Computed values

Calculations on the (10-11) surface of CoIn in P6/mmm (10.4 Å film) with PBEsol yield a density of states within about 0.2 eV of the Fermi level of 1.150 states/eV per atom, a spin polarisation near the Fermi level of -51.54 % and a largest spin moment on one atom of 1.304 μB.
With PBEsol, we obtain for Hf_Sc^0 in ScHfMo4 in F-43m (24-atom simulation cell) a density of states within about 0.4 eV of the Fermi level of 0.734 states/eV per atom.
Calculations on NiCu4Al2 in Cm with HSE06 yield a density of states within about 0.2 eV of the Fermi level of 0.246 states/eV per atom.
Calculations on MoCoGe4 in Pmc2_1 with PBEsol (remark: without LO-TO splitting) yield a highest zone-center phonon frequency of 288 cm-1.